Task: estimate the r2SCAN meta-GGA result for CNZr4 (I41md).
Answer: phonon-limited resistivity at 300 K along the best direction in r2SCAN, with any correction for spin-orbit coupling 37.84 μΩ cm

Q: What does r2SCAN meta-GGA give for As4Mo5 (I4/m)?
A: The phonon-limited resistivity at 300 K along the best direction in r2SCAN, with any correction for spin-orbit coupling is 24.40 μΩ cm.